## Cd on top of GaAs (100)
r2SCAN with HSE06 band edges results
remark: this method failed a lab check: a barrier's change between two contacts on one III–V crystal; this method failed a lab check: a barrier's change between two nitrides or other such compounds on Si or Ge
electron barrier: 1.00 eV
hole barrier: 0.221 eV
experiment: Cd on GaAs: Schottky barrier for electrons 0.82 eV (film, 1e+16 carriers per cm³, MOCVD-grown GaAs, metal deposited in UHV, I-V)

## Au (111) on La2SiO5 (100)
r2SCAN+rVV10 with HSE06 band edges results
electron barrier: 3.74 eV